We ran HSE06 on r2SCAN geometries on an O atom (bonded to 3 In and 1 Ga; 2.86 Å from the defect) at an O vacancy (charge 0; the missing O was bonded to 1 In and 2 Zn; nearest metals Zn at 1.4 Å, In at 1.7 Å, Zn at 1.8 Å, In at 3.2 Å and Zn at 3.5 Å) in a-InGaZnO4 (cooling rate 270 K/ps) (remark: such values missed their lab check; a learned potential made the glass; the structure isn't a minimum in HSE06) and found that its ¹⁷O quadrupole coupling constant (C_Q) is -1.38 MHz.
When an O atom (bonded to 3 In; 2.52 Å from the defect) at interstitial H (charge -1; as H on metal; nearest metals In at 1.8 Å, In at 2.1 Å, In at 3.1 Å, In at 3.5 Å and In at 3.7 Å) in a-In-Ga-O (cation ratio In:Ga = 3:1) is calculated with LAK on r2SCAN geometries (remark: such values missed their lab check; a learned potential made the glass; usually not the lowest form at this charge), the ¹⁷O quadrupole coupling constant (C_Q) is 2.99 MHz.
We ran r²SCAN on an O atom (bonded to 3 In and 1 Zn; 2.73 Å from the defect) at interstitial H (charge -1; as a hydroxyl; nearest metals In at 2.5 Å, Zn at 2.5 Å, In at 2.6 Å, In at 2.6 Å and Zn at 2.7 Å) in amorphous InGaZnO_x (In/Ga/Zn molar ratio 2/1/1) (remark: such values missed their lab check; a learned potential made the glass; metals trap two of the electrons, and in HSE06 such forms are almost never as stable as charge +1) and found that its ¹⁷O quadrupole coupling constant (C_Q) is 2.36 MHz and its EFG asymmetry parameter η is 0.54.
We ran r²SCAN on an O atom (bonded to 3 In; to 4 In without the defect; 2.15 Å from the defect) at interstitial H (charge -1; as a hydroxyl; nearest metals Zn at 2.4 Å, In at 2.6 Å, In at 2.6 Å, In at 3.0 Å and In at 3.0 Å) in amorphous InGaZnO_x (In/Ga/Zn molar ratio 4/2/3) (remark: such values missed their lab check; a learned potential made the glass; it may ionize in a larger cell; metals trap two of the electrons, and in HSE06 such forms are almost never as stable as charge +1; includes a lasting rearrangement of the glass) and found that its ¹⁷O quadrupole coupling constant (C_Q) is 4.37 MHz and its EFG asymmetry parameter η is 0.59.
We ran LAK on r2SCAN geometries on an O atom (bonded to 2 Ga and 1 Zn; 3.03 Å from the defect) at an O vacancy (charge 0; the missing O was bonded to 1 In, 1 Ga and 1 Zn; nearest metals Zn at 1.7 Å, In at 2.0 Å, Ga at 2.6 Å, Zn at 3.2 Å and Ga at 3.6 Å) in amorphous InGaZnO_x (In/Ga/Zn molar ratio 1/3/2) (remark: such values missed their lab check; a learned potential made the glass) and found that its ¹⁷O quadrupole coupling constant (C_Q) is 5.07 MHz.
When an O atom (bonded to 1 In and 2 Ga; 3.64 Å from the defect) at interstitial H (charge +1; as a hydroxyl; nearest metals In at 2.6 Å, Zn at 2.7 Å, In at 2.7 Å, Ga at 2.7 Å and In at 2.8 Å) in amorphous InGaZnO_x (In/Ga/Zn molar ratio 3/1/1) is calculated with r²SCAN (remark: such values missed their lab check; a learned potential made the glass), the ¹⁷O quadrupole coupling constant (C_Q) is 6.08 MHz and the EFG asymmetry parameter η is 0.53.
When an O atom (bonded to 1 In and 3 Zn; 3.45 Å from the defect) at interstitial H (charge +1; as a hydroxyl; nearest metals Zn at 2.5 Å, Zn at 2.5 Å, Zn at 2.6 Å, Zn at 2.6 Å and Zn at 2.6 Å) in amorphous In-Zn oxide (In:Zn = 1:3) is calculated with HSE06 on r2SCAN geometries (remark: such values missed their lab check; a learned potential made the glass; includes a lasting rearrangement of the glass), the ¹⁷O quadrupole coupling constant (C_Q) is 1.83 MHz.
When an O atom (bonded to 1 In and 2 Ga at 1.96 to 2.22 Å) in amorphous InGaZnO_x (In/Ga/Zn molar ratio 1/4/1) (defect-free, quenched sample 1) is calculated with LAK on r2SCAN geometries (remark: such values missed their lab check; a learned potential made the glass), the ¹⁷O quadrupole coupling constant (C_Q) is 4.03 MHz.